First-principles data

compound	symmetry	system	method	remark	result
InGaZnO4	P2/m, no. 10	native oxygen interstitial adjacent to indium-site tungsten, ordered Ga/Zn rows, defect charge +1, site: In, nearest neighbors: 6 × O at 2.17–2.23 Å	r2SCAN	such values missed their lab check, which had only other elements	In 3d core-electron binding energy shift ΔCEBE referenced to defect-free bulk (initial-state model, mean of 2 atoms at a distance of 2.6 Å from the defect centre) 0.77 eV; Zn 2p initial-state CLS (binding-energy scale, perfect-crystal reference) of one atom at a distance of 3.0 Å from the defect centre 0.37 eV; Zn 2p initial-state CLS (binding-energy scale, perfect-crystal reference) of one atom at a distance of 3.1 Å from the defect centre 0.38 eV; Ga 2p initial-state CLS (binding-energy scale, perfect-crystal reference) of one atom at a distance of 3.9 Å from the defect centre 0.18 eV
α-quartz SiO2	-	lithium interstitial adjacent to oxygen-site carbon, C1 geometry, q = -1	HSE06 at r2SCAN's lattice	-	mean C–Si distance (defect C to 3 Si neighbours) 1.760 Å